DFT results

Task: estimate the r²SCAN+rVV10 result for a neutral Mo-on-Hf antisite (6-fold site) in HfMoN2 (space group P3) (36-atom cell).
Answer: near-Fermi-level density of states (DOS, window half-width ≈ 0.4 eV) 0.289 states/eV per atom